Calculated properties

bare r-TiO2(110) (r = rutile), reaction Ti* + 4 Hhfac(g) → Ti vacancy holding 4 H + Ti(hfac)4(g) at a top Ti atom (originally bonded to 5 O), periodic surface cell, 1.15 nm² in area
functional: r2SCAN+rVV10
remark: this method missed its lab check on which materials etch; sensitive to the slab's thickness
overall reaction energy per atom removed: -1.92 eV

three-coordinated Si defect (2 × Si, 1 × O neighbors) near the interface of Si(001) with HfSiO4, 0.6 Å into the Si from interface 2, the lower (001) face of Si against HfSiO4, total charge 0, reaction: Si• + HF → Si-F + H
functional: LC-ωPBE
remark: one path at one site in one model; the released atom ends up bonded, not free; an end point may not be fully relaxed; the path dips below its start; not checked against measurements
energy of the initial state relative to the neutral dangling bond alone and HF in the gas: -0.14 eV